Compound, Symmetry, Case, Functional, Remark, Result
polar orthorhombic (Pca21) ZrO2 with La on 6.25% of the cation sites and compensating vacancies on 1.56% of the O sites, -, "unstressed, one Zr30La2O63 SQS, +P to −P along the lowest unconstrained path located, 32 f.u. switched", r²SCAN+rVV10, -, V/N_cation at the transition state 34.67 Å³; calculated band gap (at the transition state) 4.06 eV
Al3Li, Pm-3m, "interstitial Al, Al-Al dumbbell on Al's site, oriented about ⟨001⟩", RPBE + dilute-defect thermodynamics with r²SCAN vibrations, not checked against measurements, log10 of the equilibrium defect concentration per lattice site at 400 °C in the stoichiometric crystal -15.0; base-10 logarithm of the equilibrium number of defects per lattice site at 400 °C in off-stoichiometric material with 0.2 at.% excess aluminum -15.0; base-10 logarithm of the equilibrium number of defects per lattice site at 400 °C in off-stoichiometric material with 0.2 at.% excess lithium -15.0
cluster of 5 Al atoms on Cu(100), -, adsorbed without reacting with the surface, DFT-PBEsol, "the same calculation in r2SCAN+rVV10 missed its lab check; a larger cell may hold a lower, longer shape", energy of the heaped or upright form less the flat-lying form 0.31 eV
gas-phase reaction Ti(NMe2)(OH)3 → Ti(OH)3 + NMe2, -, -, ωB97M(2)//PBE0-D3(BJ), not checked against measurements, ΔH_diss(298 K) of the bond 298.9 kJ/mol
"indium-doped Hf0.5Zr0.5O2, monoclinic P21/c polymorph, 12.5% cation-site substitution, 3.12% of O sites vacant as compensation", -, "unstressed, disorder represented by a single Hf14Zr14In4O62 quasirandom cell", DFT-HSE06, not checked against measurements, calculated band gap (counting any defect levels) 5.19 eV
gas-phase dissociative electron attachment e⁻ + MeNO2 → NO2 + CH3⁻, -, parent molecule: nitromethane, CCSD(T)//ωB97X-D3(BJ), not checked against measurements, thermochemical threshold at 0 K 2.49 eV
ZrIr, "Cmcm, no. 63", "r2SCAN-relaxed structure, a < c < b", DFT-r2SCAN, -, Sharvin conductance per unit area through the (001) plane 0.357 ×10¹⁵ S/m²; Sharvin conductance per unit area through the (100) plane 0.613 ×10¹⁵ S/m²; Sharvin conductance per unit area through the (010) plane 0.210 ×10¹⁵ S/m²; Sharvin conductance per unit area through the (110) plane 0.606 ×10¹⁵ S/m²; Sharvin conductance per unit area through the (101) plane 0.552 ×10¹⁵ S/m²; Sharvin conductance per unit area through the (011) plane 0.351 ×10¹⁵ S/m²
sinoite (Si2N2O), -, "vacancy-F pair (V_O–F_O), charge -1, atom: Si with 1 F at 1.77 Å, 3 N at 1.79 to 1.93 Å and 1 Si at 2.44 Å, 1.2 Å from the defect", r²SCAN ΔSCF, such values missed their lab check; the frozen core may make Si's shifts 10 to 20% too large, "EB(Si 2p) − EB(Si 2p, perfect crystal) -1.27 eV; initial-state Si 2p binding-energy shift with respect to the pristine crystal -0.74 eV; final-state contribution to the Si 2p core-level shift relative to the perfect crystal -0.53 eV"
gaseous AlCl2(NHtBu), -, name: (tert-butylamido)dichloroaluminium, ωB97X-D3(BJ), -, Al partial atomic charge (Hirshfeld) 0.54 e; partial charge per Cl atom (Hirshfeld) -0.21 e; Hirshfeld charge on the tert-butylamido ligand -0.13 e
isolated P⁰–Br⁰ atom pair, -, "lowest state found, E(AB) − E(A) − E(B)", scalar-relativistic ωB97M-V, not checked against measurements, pair interaction energy at an interatomic distance of 0.5 Å 1069.5 eV; pair interaction energy at an interatomic distance of 0.6 Å 598.7 eV; pair interaction energy at an interatomic distance of 0.7 Å 354.5 eV; pair interaction energy at an interatomic distance of 0.8 Å 224.5 eV; pair interaction energy at an interatomic distance of 0.9 Å 148.7 eV; pair interaction energy at an interatomic distance of 1 Å 99.91 eV
Nb3Rh, "Pm-3n, no. 223", -, r²SCAN + Boltzmann transport with electron-phonon scattering, this method missed its lab check on Hall coefficients for a constant mean free path, initial slope dρ_H/dB of the ordinary Hall resistivity at 295 K (negative if electron-like) 0.839 ×10⁻¹⁰ m³/C; lattice-scattering-limited Hall mobility at 295 K 2.7 cm²/Vs
Al2O3(s), R-3c, etch reaction 1/2 Al2O3(s) + 3 HCOOH(g) → Al(HCOO)3(g) + 1.5 H2O(g), rev-vdW-DF2//r²SCAN+rVV10, only r2SCAN+rVV10 has a lab check's verdict, overall reaction energy per atom removed 0.68 eV